Computed values

TaAlCaSrO$_{6}$ in F$\bar{4}$3m by PBEsol (remark: doubtful) → hole mass (harmonic mean over directions) 1.125 m_e
Zr$_{3}$Li in Cmcm by r²SCAN → theoretical band gap 0.0 eV
LiCl$_{2}$ in P$\bar{1}$ by r²SCAN (remark: doubtful) → static dielectric constant 6
MoVC$_{2}$ in R3m, in the TiMoC$_{2}$ lattice by r²SCAN → phonon-limited resistivity at 300 K 32 μΩ cm
BiNa$_{2}$KBr$_{6}$ in R3, (0001) in-plane biaxial strain of -0.8% by HSE06 → theoretical smallest direct gap 4.601 eV, energy relative to the unstrained cell 0.325 meV/atom, mean in-plane stress, positive in tension -0.190 GPa
VTi$_{3}$C$_{2}$Si$_{2}$ in Pm by AM05 (remark: doubtful: it includes the strain energy of another functional's geometry) → formation energy -0.7 eV/atom
KYNa$_{2}$I$_{5}$Br in P1 by HSE06 → volume 42 Å³/atom
YScSb2 in R-3m by SCAN+rVV10 → volume 27 Å³/atom
CrB-type YGe in Cmcm by HSE06 → density of states within about 0.4 eV of the Fermi level 0.399 states/eV per atom
AgCuY in C2/m by r²SCAN → mean distance from the Ag site to its 4 nearest neighbours 2.765 Å
InGaPSb in R3m, on the lattice of InGaAsSb by r²SCAN → density of states within about 0.2 eV of the Fermi level 0.106 states/eV per atom
Ca3ZnO4 in Pm by PBEsol → formation energy -2.5 eV/atom
Hg6S3Se2Te in P31m by PBEsol (remark: without LO-TO splitting) → highest zone-center phonon frequency 250 cm-1
AlNaSe$_{2}$ in I$\bar{4}$2d by evGW@r²SCAN → theoretical smallest direct gap 4.864 eV
PbTa$_{2}$ in I4/mmm, (110) in-plane biaxial strain of -1.2% by PBEsol → density of states within about 0.2 eV of the Fermi level 0.414 states/eV per atom, mean Fermi velocity 5.225 10⁵ m/s, energy relative to the unstrained cell 5.781 meV/atom, mean in-plane stress, positive in tension -4.059 GPa
SrYZn2Si2 in P-3m1 by PBEsol → elastic constant C33 92.99 GPa, elastic constant C44 44.47 GPa, Drude plasma energy (mean over directions) 3.090 eV, Drude plasma energy (in the basal plane) 3.664 eV, Drude plasma energy (along c) 1.339 eV, resistivity times mean free path, ρλ (mean over directions) 22.84 10⁻¹⁶ Ω m²
Zn$_{4}$Ni$_{3}$Rh in P4/mmm by PBEsol → bulk modulus 180 GPa
HfBaAs$_{2}$O$_{8}$ in C2/m by PBEsol → elastic Debye temperature 327.3 K
NiPt$_{2}$Fe in P4/mmm, (001) in-plane biaxial strain of -0.5% by r²SCAN → theoretical band gap 0.0 eV
HgK$_{2}$Cl$_{4}$ in C2/m by r²SCAN → lattice constant a 14.11 Å, lattice constant b 4.190 Å, lattice constant c 8.018 Å, density 3.417 g/cm³, mean distance to the nearest neighbour 2.761 Å, β of the conventional cell 120.4 °
InGa2As3 in P63mc by r²SCAN (remark: without LO-TO splitting) → highest zone-center phonon frequency 275 cm-1
PbSi$_{2}$CGe$_{2}$ in Imm2 by r²SCAN+rVV10 → density of states within about 0.2 eV of the Fermi level 0.343 states/eV per atom
ordered Sc$_{0.8}$Al$_{0.2}$N in I4/m by r²SCAN → lowest optical phonon at the zone centre (negative if imaginary) -86.11 cm⁻¹
NiCo$_{3}$Mo$_{2}$ in P$\bar{6}$m2 by LDA → net magnetic moment 0.3 μB/atom
SnRbSb in R3m, in the RbSnAs lattice by HSE12 → theoretical smallest direct gap 1.844 eV
SrGeCl$_{6}$ in Fm$\bar{3}$m by BEEF-vdW → bulk modulus 22 GPa
ZnCuZrHf in P4mm, in the HfZrPdZn lattice by optB88-vdW → density of states within about 0.2 eV of the Fermi level 1.171 states/eV per atom, mean Fermi velocity 2.041 10⁵ m/s
ordered Mg$_{0.25}$Cd$_{0.5}$Zn$_{0.25}$Te in Amm2 by SG4 → hole mass (harmonic mean over directions) 0.212 m_e
AlAgCsF$_{6}$ in C2 by r²SCAN+SOC → formation energy -2.8 eV/atom
chalcopyrite CuBS$_{2}$ by r²SCAN+D3(BJ) → volume 14 Å³/atom
Ag$_{2}$KCl$_{3}$ in Immm by PBEsol → bulk modulus 27 GPa
CdGePSb in I2$_{1}$2$_{1}$2$_{1}$ by PBEsol → volume 26 Å³/atom